First-principles data

formula  space group  system  method  lowest optical phonon at the zone centre (negative if imaginary) [cm⁻¹]
CoNi2Cu2  R3m  -  MACE-MPA-0 (machine-learned potential)  75.18
In2S3  R-3c  +2.4% biaxial strain in the (0001) plane  PBE  59.41
Sb2Te3  -  two-dimensional crystal, -0.5% biaxial strain in its plane  PET-MAD-S 1.6 (machine-learned potential)  47.03
In2AlSb3  I-4m2  +1% biaxial strain in the (001) plane  PBEsol  39.34
ordered AlP0.4As0.4Sb0.2  I-4m2  -  MACE-MPA-0 (machine-learned potential)  66.80
SiGe7  P-43m  +1% biaxial strain in the (110) plane  r2SCAN  84.79
TaIr3  Pm-3m  on the lattice of HfIr3  PET-OMat-S (machine-learned potential)  107.1
RuNi2Si6  I4/mmm  -  PET-OMat-S (machine-learned potential)  95.39
TaSiC2  P6_3mc  -  PBE  65.34
ordered Hf0.5Zr0.5O2  P-4m2  at 6 GPa  PET-OMat-S (machine-learned potential)  104.6
BaSc2HfO6  I-42m  -  SevenNet-0 (machine-learned potential)  -221.7
TaNiIn2  I4/mmm  -  SevenNet-l3i5 (machine-learned potential)  -78.68